DFT results

compound & system & theory & remark & minimum He ion energy to give the threshold recoil [eV] & minimum Ne ion energy to give the threshold recoil [eV] & minimum Ar ion energy to give the threshold recoil [eV] & minimum Kr ion energy to give the threshold recoil [eV] & minimum Xe ion energy to give the threshold recoil [eV] & minimum electron energy to give the threshold recoil [keV] \\
\hline
(2×1)-reconstructed silicon (100) surface with one fluorine atom bonded to each dimer atom & recoil ejection of F from the surface, kick 25° from the outward normal at a random open azimuth to the F atom, which has 1 F-Si bond to the surface and is outermost, 1.18 nm² cell at 0 K & r2SCAN molecular dynamics & this method missed its lab check on differences between elements' cohesive energies; from the kinematics of one elastic head-on hit from behind, so not a sputtering threshold & 12.8 & 7.34 & 8.39 & 12.2 & 16.6 & 60.0 \\